With r²SCAN+rVV10, we obtain for HgGaSCl (space group P3m1) an energy separation between the two highest valence bands of 2.77 eV.

With r²SCAN+rVV10, we obtain for Li2PbI4 (space group C2/m) an energy separation between the two highest valence bands of 0.36 eV.

With r²SCAN+rVV10, we obtain for C13H13ClN4O (space group P-1) an energy separation between the two highest valence bands of 0.12 eV.

Calculations on K3SnF7 (space group Cm) with r2SCAN meta-GGA yield an energy separation between the two highest valence bands of 0.42 eV.

With r2SCAN meta-GGA, we obtain for TlVO2(TeO3) (space group Pna2_1) an energy separation between the two highest valence bands of 0.00 eV.

Calculations on Ca2CeCl8 (space group C2/m) with r²SCAN+rVV10 yield an energy separation between the two highest valence bands of 0.03 eV.

With r2SCAN meta-GGA, we obtain for Na2CoAgH6 (space group P-3m1) an energy separation between the two highest valence bands of 0.00 eV.

With r²SCAN+rVV10, we obtain for Rb2ThSnTe4 (space group P2/m) an energy separation between the two highest valence bands of 0.65 eV.

Calculations on C17H12N2 (space group P-1) with r²SCAN+rVV10 yield an energy separation between the two highest valence bands of 0.03 eV.

With r2SCAN meta-GGA, we obtain for Cs2ZnSn (space group Cmcm) an energy separation between the two highest valence bands of 0.50 eV.

Calculations on Sr4O3F2 (space group C2/m) with r2SCAN meta-GGA yield an energy separation between the two highest valence bands of 0.01 eV.

Calculations on KNa2InCl6 (space group R3) with r²SCAN+rVV10 yield an energy separation between the two highest valence bands of 0.00 eV.

Calculations on SrCdP2O7 (space group P2_1/c) with r2SCAN meta-GGA yield an energy separation between the two highest valence bands of 0.00 eV.

With r²SCAN+rVV10, we obtain for BaY2S4 (space group Cmcm) an energy separation between the two highest valence bands of 0.00 eV.

Calculations on CsSBr2 (space group C2) with r²SCAN+rVV10 yield an energy separation between the two highest valence bands of 0.21 eV.

With r²SCAN+rVV10, we obtain for C13H19NO2 (space group P-1) an energy separation between the two highest valence bands of 0.08 eV.